Simulation summary

- AsSeI in P2$_{1}$/c, r2SCAN+rVV10 optimized structure: G₀W₀@r2SCAN, plus r2SCAN's shift by spin-orbit coupling calculated electronic band gap 2.19 eV